| compound | space group | method | remark | result |
|---|---|---|---|---|
| GaAl4P2Sb3 | Cm | SevenNet-l3i5 (machine-learned potential) | - | Voigt–Reuss–Hill shear modulus 26.52 GPa; E_VRH 68.95 GPa; isotropic Poisson ratio (VRH) 0.300; estimated Vickers hardness (empirical correlation) 4.004 GPa; aggregate compressional wave velocity V_P 4.895 km s⁻¹; transverse elastic wave velocity in the polycrystal 2.616 km s⁻¹ |
| CoOsF6 | R-3 | PBEsol | - | Voigt–Reuss–Hill shear modulus 22.01 GPa; E_VRH 46.31 GPa; elastic stiffness coefficient c11 41.89 GPa; elastic stiffness coefficient c12 -12.51 GPa; elastic stiffness coefficient c13 15.72 GPa; elastic stiffness coefficient c33 56.60 GPa |
| CoPtNi2Al4 | P4mm | PET-OMat-S (machine-learned potential) | - | Voigt–Reuss–Hill shear modulus 61.99 GPa; E_VRH 165.5 GPa; elastic stiffness coefficient c11 207.5 GPa; elastic stiffness coefficient c12 136.2 GPa; elastic stiffness coefficient c13 153.9 GPa; elastic stiffness coefficient c33 201.5 GPa |
| Sc6Al2N | Fm-3m | PET-OMAD-S (machine-learned potential) | - | Voigt–Reuss–Hill shear modulus 53.97 GPa; E_VRH 131.5 GPa; elastic stiffness coefficient c11 131.7 GPa; elastic stiffness coefficient c12 50.91 GPa; elastic stiffness coefficient c44 65.55 GPa; isotropic Poisson ratio (VRH) 0.218 |
| MoCrC | P3m1 | PET-OMat-S (machine-learned potential) | - | Voigt–Reuss–Hill shear modulus 129.0 GPa; E_VRH 329.4 GPa; elastic stiffness coefficient c11 450.6 GPa; elastic stiffness coefficient c12 137.9 GPa; elastic stiffness coefficient c13 150.1 GPa; elastic stiffness coefficient c33 438.4 GPa |
| La2Y2Al3Ga | P-4m2 | PET-OMAD-S (machine-learned potential) | - | Voigt–Reuss–Hill shear modulus 22.49 GPa; E_VRH 59.76 GPa; maximum phonon frequency at Γ (simulation cell) 239.4 1/cm; energy relative to the composition-weighted average of LaYAl2 and LaYGa2 in their Fm-3m forms 3.605 meV/atom; isotropic Poisson ratio (VRH) 0.329; aggregate compressional wave velocity V_P 4.114 km s⁻¹ |
| Hf5AlPb2 | I4/mcm | PET-MAD-S 1.6 (machine-learned potential) | - | Voigt–Reuss–Hill shear modulus 53.99 GPa; E_VRH 137.6 GPa; elastic stiffness coefficient c11 194.7 GPa; elastic stiffness coefficient c12 77.30 GPa; elastic stiffness coefficient c13 54.09 GPa; elastic stiffness coefficient c33 161.7 GPa |
| Ag2AlGaSSe3 | P1 | PET-OMat-S (machine-learned potential) | - | Voigt–Reuss–Hill shear modulus 18.01 GPa; E_VRH 48.49 GPa; maximum phonon frequency at Γ (simulation cell) 389.9 1/cm; energy relative to the composition-weighted average of Ag2Al2SSe3 and Ag2Ga2SSe3 in their C2 forms 1.240 meV/atom; isotropic Poisson ratio (VRH) 0.346; aggregate compressional wave velocity V_P 3.942 km s⁻¹ |
| Fe4NiPt3 | I4/mmm | MACE-MPA-0 (machine-learned potential) | - | Voigt–Reuss–Hill shear modulus 85.28 GPa; E_VRH 224.3 GPa; maximum phonon frequency at Γ (simulation cell) 240.2 1/cm; energy relative to the composition-weighted average of FePt and FeNi in their P4/mmm forms 5.924 meV/atom; isotropic Poisson ratio (VRH) 0.315; aggregate compressional wave velocity V_P 4.869 km s⁻¹ |
| Ba2NiPtO6 | P3m1 | MACE-MPA-0 (machine-learned potential) | doubtful | Voigt–Reuss–Hill shear modulus 28.89 GPa; E_VRH 78.01 GPa; maximum phonon frequency at Γ (simulation cell) 597.9 1/cm; energy relative to the composition-weighted average of BaNiO3 and BaPtO3 in their P63mc forms 4.155 meV/atom; isotropic Poisson ratio (VRH) 0.350 |
| Cs3RbPt2Bi4 | Amm2 | PET-OMat-S (machine-learned potential) | - | Voigt–Reuss–Hill shear modulus 6.02 GPa; E_VRH 15.76 GPa; maximum phonon frequency at Γ (simulation cell) 171.0 1/cm; isotropic Poisson ratio (VRH) 0.309; aggregate compressional wave velocity V_P 1.806 km s⁻¹; transverse elastic wave velocity in the polycrystal 0.950 km s⁻¹ |
| Li2CaBr4 | C2/m | r2SCAN | - | Voigt–Reuss–Hill shear modulus 7.40 GPa; E_VRH 19.07 GPa; isotropic Poisson ratio (VRH) 0.288; aggregate compressional wave velocity V_P 2.847 km s⁻¹; transverse elastic wave velocity in the polycrystal 1.552 km s⁻¹; elastic Debye temperature θ_D 168.1 K |
| Np4S3O | Pm-3m | SevenNet-l3i5 (machine-learned potential) | - | Voigt–Reuss–Hill shear modulus 39.50 GPa; E_VRH 104.1 GPa; maximum phonon frequency at Γ (simulation cell) 278.1 1/cm; isotropic Poisson ratio (VRH) 0.317; aggregate compressional wave velocity V_P 3.651 km s⁻¹; transverse elastic wave velocity in the polycrystal 1.889 km s⁻¹ |
| ZrTi2Fe2Cu | I4mm | EAM (force field) | - | Voigt–Reuss–Hill shear modulus 50.14 GPa; E_VRH 134.2 GPa; maximum phonon frequency at Γ (simulation cell) 293.4 1/cm; energy relative to the composition-weighted average of Zr3Fe2Cu and Ti3Fe2Cu in their P4/mmm forms -39.13 meV/atom; isotropic Poisson ratio (VRH) 0.339; aggregate compressional wave velocity V_P 5.482 km s⁻¹ |
| Ca2TaNb3Ru6 | I4mm | SevenNet-l3i5 (machine-learned potential) | - | Voigt–Reuss–Hill shear modulus 42.38 GPa; E_VRH 114.4 GPa; maximum phonon frequency at Γ (simulation cell) 230.2 1/cm; energy relative to the composition-weighted average of CaNb2Ru3 and CaTa2Ru3 in their P4/mmm forms -3.372 meV/atom; isotropic Poisson ratio (VRH) 0.350; aggregate compressional wave velocity V_P 4.476 km s⁻¹ |
| Rb3Ag3As2 | R-3m | HSE06 | - | Voigt–Reuss–Hill shear modulus 8.68 GPa; E_VRH 22.85 GPa; elastic stiffness coefficient c11 33.90 GPa; elastic stiffness coefficient c12 9.93 GPa; elastic stiffness coefficient c13 15.16 GPa; elastic stiffness coefficient c33 40.69 GPa |
| ordered Mg0.5Zn1.5Rh | P21/m | SevenNet-0 (machine-learned potential) | - | Voigt–Reuss–Hill shear modulus 25.00 GPa; E_VRH 70.11 GPa; isotropic Poisson ratio (VRH) 0.403; aggregate compressional wave velocity V_P 4.363 km s⁻¹; transverse elastic wave velocity in the polycrystal 1.762 km s⁻¹; elastic Debye temperature θ_D 242.8 K |
| Zr2AuAg | I4/mmm | EAM (force field) | - | Voigt–Reuss–Hill shear modulus 26.11 GPa; E_VRH 73.22 GPa; elastic stiffness coefficient c11 143.4 GPa; elastic stiffness coefficient c12 122.6 GPa; elastic stiffness coefficient c13 115.2 GPa; elastic stiffness coefficient c33 133.5 GPa |
| HfZrTiNi4As4 | Pm | SevenNet-0 (machine-learned potential) | - | Voigt–Reuss–Hill shear modulus 37.54 GPa; E_VRH 102.4 GPa; isotropic Poisson ratio (VRH) 0.364; aggregate compressional wave velocity V_P 4.638 km s⁻¹; transverse elastic wave velocity in the polycrystal 2.145 km s⁻¹; elastic Debye temperature θ_D 286.9 K |
| ordered CsI1.5Br0.5 | Cm | HSE06 | - | Voigt–Reuss–Hill shear modulus 2.19 GPa; E_VRH 5.93 GPa; isotropic Poisson ratio (VRH) 0.358; aggregate compressional wave velocity V_P 1.669 km s⁻¹; transverse elastic wave velocity in the polycrystal 0.785 km s⁻¹; elastic Debye temperature θ_D 68.48 K |
| PtAu8 | I4/mmm | MACE-MPA-0 (machine-learned potential) | - | Voigt–Reuss–Hill shear modulus 24.38 GPa; E_VRH 69.29 GPa; elastic stiffness coefficient c11 186.9 GPa; elastic stiffness coefficient c12 117.6 GPa; elastic stiffness coefficient c13 135.7 GPa; elastic stiffness coefficient c33 166.2 GPa |
| TaW5Mo4 | P4/mmm | PET-OMAD-S (machine-learned potential) | - | Voigt–Reuss–Hill shear modulus 103.2 GPa; E_VRH 274.5 GPa; elastic stiffness coefficient c11 424.9 GPa; elastic stiffness coefficient c12 193.8 GPa; elastic stiffness coefficient c13 192.4 GPa; elastic stiffness coefficient c33 419.5 GPa |
| CaLa2Pt2 | P4/mbm | MACE-MPA-0 (machine-learned potential) | - | Voigt–Reuss–Hill shear modulus 19.59 GPa; E_VRH 53.23 GPa; elastic stiffness coefficient c11 77.24 GPa; elastic stiffness coefficient c12 56.89 GPa; elastic stiffness coefficient c13 49.82 GPa; elastic stiffness coefficient c33 99.71 GPa |
| CdHg3STe3 | Amm2 | PBEsol | - | Voigt–Reuss–Hill shear modulus 13.68 GPa; E_VRH 37.24 GPa; isotropic Poisson ratio (VRH) 0.361; aggregate compressional wave velocity V_P 2.935 km s⁻¹; transverse elastic wave velocity in the polycrystal 1.368 km s⁻¹; elastic Debye temperature θ_D 144.3 K |
| Ti2PtAl3 | P63/mmc | EAM (force field) | doubtful: it relaxed to a cell whose proportions differ from the given one's by over 8% | Voigt–Reuss–Hill shear modulus 21.31 GPa; E_VRH 59.64 GPa; elastic stiffness coefficient c11 130.0 GPa; elastic stiffness coefficient c12 78.87 GPa; elastic stiffness coefficient c13 85.36 GPa; elastic stiffness coefficient c33 132.4 GPa |
| ordered CdSe0.125Te0.875 | Pmm2 | SevenNet-0 (machine-learned potential) | - | Voigt–Reuss–Hill shear modulus 10.12 GPa; E_VRH 27.71 GPa; maximum phonon frequency at Γ (simulation cell) 155.5 1/cm; isotropic Poisson ratio (VRH) 0.369; aggregate compressional wave velocity V_P 2.990 km s⁻¹; transverse elastic wave velocity in the polycrystal 1.362 km s⁻¹ |
| Ba2Ga2SnGeSb6 | Pm | PET-OMat-S (machine-learned potential) | - | Voigt–Reuss–Hill shear modulus 12.41 GPa; E_VRH 32.49 GPa; maximum phonon frequency at Γ (simulation cell) 177.8 1/cm; energy relative to the composition-weighted average of BaGaSnSb3 and BaGaGeSb3 in their P21/m forms 4.271 meV/atom; isotropic Poisson ratio (VRH) 0.309; aggregate compressional wave velocity V_P 2.829 km s⁻¹ |
| ScCu2Ag3 | Imm2 | PET-MAD-S 1.6 (machine-learned potential) | - | Voigt–Reuss–Hill shear modulus 42.13 GPa; E_VRH 109.6 GPa; maximum phonon frequency at Γ (simulation cell) 291.4 1/cm; isotropic Poisson ratio (VRH) 0.300; aggregate compressional wave velocity V_P 4.179 km s⁻¹; transverse elastic wave velocity in the polycrystal 2.232 km s⁻¹ |
| V3CrFe10 | Amm2 | MACE-MPA-0 (machine-learned potential) | - | Voigt–Reuss–Hill shear modulus 87.99 GPa; E_VRH 225.8 GPa; maximum phonon frequency at Γ (simulation cell) 261.3 1/cm; energy relative to the composition-weighted average of Cr2Fe5 and V2Fe5 in their I4/mmm forms 5.261 meV/atom; isotropic Poisson ratio (VRH) 0.283; aggregate compressional wave velocity V_P 6.227 km s⁻¹ |
| Ba2ThCu2Se5 | C2/m | SevenNet-0 (machine-learned potential) | - | Voigt–Reuss–Hill shear modulus 15.34 GPa; E_VRH 40.45 GPa; isotropic Poisson ratio (VRH) 0.319; aggregate compressional wave velocity V_P 3.026 km s⁻¹; transverse elastic wave velocity in the polycrystal 1.562 km s⁻¹; elastic Debye temperature θ_D 173.2 K |
| Zr2Ta3Ir | P63/mmc | MACE-MPA-0 (machine-learned potential) | - | Voigt–Reuss–Hill shear modulus 59.55 GPa; E_VRH 159.1 GPa; elastic stiffness coefficient c11 234.0 GPa; elastic stiffness coefficient c12 103.0 GPa; elastic stiffness coefficient c13 133.4 GPa; elastic stiffness coefficient c33 248.4 GPa |
| Ca2LaCu | P4mm | PET-MAD-S 1.6 (machine-learned potential) | - | Voigt–Reuss–Hill shear modulus 14.84 GPa; E_VRH 37.71 GPa; elastic stiffness coefficient c11 54.12 GPa; elastic stiffness coefficient c12 10.45 GPa; elastic stiffness coefficient c13 17.97 GPa; elastic stiffness coefficient c33 45.15 GPa |